Simulation summary

Within DFT-PBE, CuZn₂ScSe₄ (space group I-42m) ((001) biaxial strain, ε = -3%) (remark: doubtful) is found to have an avg. in-plane stress (+ = tension) of -1.718 GPa.
Within DFT-PBEsol, InGaAl₂Sb₄ (space group P3m1) ((0001) in-plane biaxial strain of -3%, no out-of-plane cell relaxation) is found to have an avg. in-plane stress (+ = tension) of -4.155 GPa.